Computed values

We ran PBEsol on oxygen diffusion along the coincidence-site-lattice interface between iridium (111) and nitrogen-terminated TiN(111) (periodic interface cell with 16:13 surface cells, 13.9° between the lattices, TiN strain 0.8% × 0.8%) (remark: the same calculation in r2SCAN missed its lab check; an idealized interface; metastable, as the host can rebuild around the defect; some host atoms leave their sites in the lowest form) and found that its energy of the interstitial O above the most stable state of O there is 0.00 eV.